compound; case; method; remark; average Mo nearest-neighbor distance [Å]; shortest Mo nearest-neighbor distance [Å]; longest bond length around Mo [Å]; shift of Mo away from its nominal lattice site [Å]; magnetic moment per dopant atom [Bohr magnetons]; average bond length of the replaced host atom before doping [Å]
rutile GeO2 (P42/mnm) with Mo on 6.25% of the Ge sites (2.2×10²¹ cm⁻³); periodic array of neutral dopants, at the undoped r2SCAN lattice, site symmetry mmm; DFT (r2SCAN); not checked against measurements; 1.981; 1.970; 1.986; 0.00; 2; 1.888
hexagonal ZnO (P63mc) in which Mo substitutes for 1.39% of the Zn (dopant concentration 5.9×10²⁰ cm⁻³); periodic array of neutral dopants, at the undoped r2SCAN lattice, site symmetry 3m; DFT (r2SCAN); not checked against measurements; 1.953; 1.922; 2.047; 0.36; 2.03; 1.973